DFT results

r2SCAN meta-GGA run on NiAl in Pm-3m, Nb migration by the vacancy mechanism, on Al's site, paired with a vacancy of Al (remark: not checked against measurements; an upper bound; activation energies built on it missed their lab check) finished: migration barrier in all three dimensions = 2.14 eV, maximum saddle-point energy of the dopant-moving jumps, with the lowest dopant–vacancy pair as zero = 1.72 eV